formula  symmetry  system  functional  remark  result
Rb2SBr4  I4/mmm  +4.5% shear strain between [100] and [001]  GW (G0W0 from r2SCAN)  -  calculated smallest valence-to-conduction band gap at the same k-point 4.407 eV
CaAl2P2  R-3m  -  hybrid DFT (HSE06)  -  calculated smallest valence-to-conduction band gap at the same k-point 2.395 eV
C₆Cl₂N₄S₂  #14  -  DD-RSH-CAM  -  calculated smallest valence-to-conduction band gap at the same k-point 3.035 eV
PtSn₄S₈Se₂  #156  -  GW (G0W0 from HSE06)  -  calculated smallest valence-to-conduction band gap at the same k-point 2.319 eV
Zn₂Si₂PSb₂As  #5  +3% biaxial strain in the (001) plane  r2SCANh  -  calculated smallest valence-to-conduction band gap at the same k-point 0.928 eV
PtSeTe  -  2D sheet  hybrid DFT (HSE06)  -  calculated smallest valence-to-conduction band gap at the same k-point 1.311 eV
CSe₂  #136  -  evGW0@r2SCAN  -  calculated smallest valence-to-conduction band gap at the same k-point 4.456 eV
RbMgNaTe2  I-4m2  -  hybrid DFT (HSE06)  -  calculated smallest valence-to-conduction band gap at the same k-point 2.713 eV; hole eff. mass (directional harmonic avg.) 0.823 m0
BaPb₅O₆  #12  -  DFT (PBEsol)  -  calculated smallest valence-to-conduction band gap at the same k-point 0.587 eV
BaSrZr₂O₆  #160  at 5 GPa  HISS+SOC  -  calculated smallest valence-to-conduction band gap at the same k-point 5.735 eV
Ba₃In₂O₆  #139  -  PBE0  -  calculated smallest valence-to-conduction band gap at the same k-point 3.478 eV
In6P4AsSb  P3m1  at 6 GPa  DFT (r2SCAN)  doubtful: the gap is so narrow that the bands may be crossed or inverted  calculated smallest valence-to-conduction band gap at the same k-point 0.032 eV
Cd₃MgZn₂Se₅Te  #8  +2.25% shear strain between [100] and [010]  DFT (LDA)  -  calculated smallest valence-to-conduction band gap at the same k-point 0.657 eV
MgAuCl₃  #148  on the lattice of MgAgCl3  vdW-DF-cx  -  calculated smallest valence-to-conduction band gap at the same k-point 2.533 eV
MgBeZn₄Se₆  #156  -  DFT (PBEsol)  -  calculated smallest valence-to-conduction band gap at the same k-point 1.552 eV
Cs₂Pb₂STe₂  #12  -  DFT (LDA)  -  calculated smallest valence-to-conduction band gap at the same k-point 1.219 eV
SrRhO₆I  #149  -  DFT (PBEsol)  doubtful: two programs disagree under PBEsol  calculated smallest valence-to-conduction band gap at the same k-point 1.174 eV
Cs₂CaMn₂Te₄  #12  +2.4% biaxial strain in the (010) plane  CAM-B3LYP  -  calculated smallest valence-to-conduction band gap at the same k-point 5.546 eV; maximum atom-resolved spin moment 4.431 μB
SnSiO4  F-43m  -  hybrid DFT (HSE06)  -  calculated smallest valence-to-conduction band gap at the same k-point 4.982 eV
Sr₂In₂Se₅  #46  -  BLYP  -  calculated smallest valence-to-conduction band gap at the same k-point 0.237 eV
BaZrHf₂O₇  #5  -  hybrid DFT (HSE06)  -  calculated smallest valence-to-conduction band gap at the same k-point 5.219 eV; hole eff. mass (directional harmonic avg.) 2.010 m0
Y₃ScO₆  #146  +0.8% uniaxial strain along [0001]  hybrid DFT (HSE06)  -  calculated smallest valence-to-conduction band gap at the same k-point 6.396 eV; total energy per atom referenced to zero strain 0.422 meV atom⁻¹; tension-positive uniaxial stress 1.242 GPa
W₂S₃Se  #160  R3m order with 15% unlike pairs  HISS+SOC  -  calculated smallest valence-to-conduction band gap at the same k-point 1.131 eV
C₂H₈FN₄O₄P  #9  -1.5% uniaxial strain along [001]  DD-RSH-CAM  -  calculated smallest valence-to-conduction band gap at the same k-point 9.651 eV